Simulation summary

| compound | space group | case | theory | remark | surface energy per unit area [J m-2] | lab value |
|---|---|---|---|---|---|---|
| WC-type TaC | P-6m2 | (11-20) surface, 6.0 Å film | PET-OMat-S (machine-learned potential) | - | 2.32 | TaC (phase not stated): mean surface energy 1.29 J/m² (1373 K) |
| C5W6 | C2/m | (1 1 0) surface, d_slab = 8.7 Å | DFT-r2SCAN | doubtful: it includes the strain energy of another functional's geometry | 2.23 | - |
| BaSn2Zn2 | P4/nmm | (1 0 0) surface, d_slab = 9.5 Å | DFT-PBEsol | - | 0.69 | - |
| rock-salt ZrC | Fm-3m | (001) surface, 9.3 Å film | DFT-PBEsol | - | 1.84 | ZrC (Fm-3m): mean surface energy 0.9 J/m² |